First-principles data

m-Hf0.5Zr0.5O2 (111) slab in vacuum (P21/c, 5 cation layers), Hf and Zr in alternate planes, bare; PBEsol on r²SCAN+rVV10 geometries (remark: not checked against measurements); γ_surf (mean of both faces) 1.34 J/m²; ΔE vs. bulk monoclinic (P21/c) 409.6 meV per cation; unsigned vacuum potential jump ΔV_vac between opposite faces 0.00 eV
carbon–tellurium neutral-atom pair in isolation, lowest electronic state found, head-on collision, by centre-of-mass energy; scalar-relativistic LDA (remark: not checked against measurements); r_min at 1000 eV 0.4326 Å; r_min at 3000 eV 0.2742 Å
second intermediate in the aqueous cleavage of the Si-O bond of Si(OH)2-O in the ring Si(OH)2O(SiH2O)4 (a cluster model of SiO2) by acid hydrolysis with H3O⁺, 3 further explicit waters, etchant at 1 mol/L, associative path; at this point: adduct; B3LYP-D4/C-PCM; interatomic distance r(Si-O) for the bond to the departing group 1.917 Å
ordered In0.75Al0.25As (space group P-43m), Si at an interstitial site, an ordered alloy; DD-RSH-CAM (remark: a lower state may be missing; a further charge may be stable; this method missed its lab check); lowest stable defect charge state 0.00 e
beta-Si3N4 (space group P63/m), Ag on Si's site, net spin 2 μB at charge -1 and 1 μB at charge -2; HISS (remark: this method missed its lab check); transition level ε(-/2-) measured from the VBM 2.21 eV; transition level ε(-/2-) measured down from the CBM 4.42 eV
V_O near the SiO2/Si(001) interface, model 2, 1.4 Å into the amorphous SiO2 from interface 1, total charge 0, reaction: Si-Si + H2O → Si-OH + H-Si; HISS (remark: one path at one site in one model; not checked against measurements); activation energy of the reverse reaction 2.48 eV
gaseous Hf(cyclo[NSiH2NHSiH2])(CH3O)(MeCp)(CH3); ωB97X-D3(BJ); dipole moment 1.57 D
acid hydrolysis of the Si–O bond in the SiO2 cluster model Si(OH)3-OSi(OH)3 by aqueous H3O⁺, 2 further explicit waters, etchant at 1 mol/L, associative path; r²SCAN-D4/SMD//B3LYP-D4 (remark: this method missed its lab check; probably too high, as the hydronium must stay beside the bond); Gibbs free energy barrier at 25 °C (largest rise from the reactants or any preceding minimum) 82.2 kJ mol⁻¹; log10 of the pseudo-first-order Eyring rate constant per bond in s⁻¹ at 25 °C and 1 mol/L etchant -1.6
reaction 3 MoBr4(g) + 7 SiHCl3(g) + H2(g) → Mo3Si(s) + 6 SiBr2Cl2(g) + 9 HCl(g); rev-vdW-DF2 (remark: this method missed its lab check, putting depositions too far uphill); E_elec(products) − E_elec(reactants) -0.43 eV; thermodynamic driving force as ΔG of reaction at 200 °C, each gas at 1 bar -2.57 eV; thermodynamic driving force as ΔG of reaction at 300 °C, each gas at 1 bar -2.99 eV; thermodynamic driving force as ΔG of reaction at 400 °C, each gas at 1 bar -3.41 eV
hydroxylated monoclinic HfO2(-111), with 2.3 terminal OH and 2.3 bridging OH per nm², reaction O-H* + HfI4 → O-HfI3* + HI (first ligand exchange), 1.31 nm² cell; rev-vdW-DF2//r²SCAN+rVV10 (remark: r2SCAN+rVV10 missed its lab check on barriers; a higher saddle may lie on the way; a lower path may exist); transition-state energy relative to the separated reactants -1.35 eV; ΔE‡_rev (adsorbed products) 0.52 eV
W5Si3 (space group I4/mcm), Si on the W site, the 4b W site; PBEsol + dilute-defect thermodynamics (remark: not checked against measurements); effective energy of formation of the defect at low temperature, stoichiometric crystal 1.48 eV
Pca2₁ ZrO2 with 9.38% Co on cation sites, compensated by vacancies on 4.69% of O sites, stress-free, one quasi-random Zr29Co3O61 cell; r²SCAN+rVV10; effective CN of Co 5.2; average bond length lav of Co 2.074 Å; effective CN of Zr 6.5; average bond length lav of Zr 2.133 Å; effective CN of O 3.4; average bond length lav of O 2.130 Å
bare bixbyite In2O3(111), N atom (in C2H6N; bonded to 2 C, and to 2 In of the surface) of the adsorbed product of the step SiMe3(NMe2) → SiMe3* + NMe2*, coverage 0.56 per nm²; r²SCAN ΔSCF on r²SCAN+rVV10 geometries (remark: its lab check passed, but had no case like this; the product may have lower forms); nitrogen 1s ionisation energy referred to the adsorbate-free surface's vacuum level after calibration against a single measured line 402.89 eV
the Al adatom on Al-terminated D022 Al3Ta(101), ideal cut, lowest-energy termination; DFT (PBEsol) (remark: not checked against measurements; this ideal face wouldn't be stable in equilibrium); E_form^eff (T = 300 °C, vs. bulk crystal at exact stoichiometry) -0.39 eV
wurtzite ZnO (space group P63mc), Cu on Zn's site next to a vacancy of O, charge -1; r2SCAN meta-GGA (remark: such values missed their lab check, which had only other elements); mean initial-state Zn 2p binding energy shift of 3 atoms at 2.0 Å from the defect centre, relative to the pristine crystal 0.45 eV; initial-state chemical shift of the zinc 2p binding energy for one atom 3.1 Å from the centre of the defect, referenced to the perfect lattice -0.45 eV; initial-state chemical shift of the zinc 2p binding energy for one atom 3.4 Å from the centre of the defect, referenced to the perfect lattice -0.45 eV
the reaction RhO(hfac)* → Rh(hfac)* + O* on Rh(211), hfac: hexafluoroacetylacetonate; optB88-vdW//rev-vdW-DF2 (remark: the same calculation in rev-vdW-DF2 missed its lab check; the barrier may be far too high, as the path may not begin at the reactant's lowest pose; no saddle was found on the path); top of the proposed energy profile, referenced to the adsorbed reactant 0.61 eV